First-principles data

- BaMgH₄ (barium magnesium hydride) [#63], (1 0 0) slab, top layer BaMgH₄, then BaMgH₄, from the bulk band edges: r2SCAN meta-GGA electron affinity (EA) 0.7 eV
- half-Heusler TbNiSb, (1 0 0) slab, top layer TbSb, then Ni, from the bulk band edges: r2SCAN meta-GGA (remark: 4f levels left out) electron affinity (EA) 3.0 eV
- Ba₂AlS₄ (barium aluminum sulfide) [#2], (0 1 0) slab, top layer Ba, then Ba and 3 S, from the bulk band edges: r²SCAN+rVV10 electron affinity (EA) 2.4 eV
- NiRhF₆ (nickel rhodium fluoride) [#148], (011̄2) slab, top layer a half layer of F, then 2 F and NiRh, from the bulk band edges: r2SCAN meta-GGA electron affinity (EA) 8.1 eV
- Cu(SCN)₂ [#2], (0 0 1) slab, top layer S, then C, from the bulk band edges: r²SCAN+rVV10 electron affinity (EA) 5.4 eV
- Ca3Ti2O7 [I4/mmm], (001) surface, ending in CaO over TiO2, from the bulk band edges: HSE06 hybrid DFT electron affinity (EA) 2.0 eV
- CoSn(BO3)2 [R-3], (01-12) surface, ending in half a plane of B2O2 over 2 O, from the bulk band edges: r²SCAN+U electron affinity (EA) 4.2 eV
- IrGa₃ intermetallic [#136], (0 0 1) slab, top layer a half layer of Ga, then IrGa, from the bulk band edges: r2SCAN meta-GGA electron affinity (EA) 3.9 eV
- fresnoite-type Ba₂TiGe₂O₈ [#100], (1 1 0) slab, top layer a half layer of O, then Ti₂O₂, from the bulk band edges: r2SCAN meta-GGA electron affinity (EA) 3.3 eV
- CdZn2O3 [Cc], (010) surface, ending in CdZnO over O, from the bulk band edges: r2SCAN meta-GGA electron affinity (EA) 5.2 eV
- Sb3AsTe6 [P21/m], (001) surface, ending in Te over Sb, Te and Te, from the bulk band edges: HSE06 hybrid DFT electron affinity (EA) 4.2 eV
- RuIn3 [P42/mnm], (111) surface, ending in 2 In over Ru, from the bulk band edges: HSE06 hybrid DFT electron affinity (EA) 3.7 eV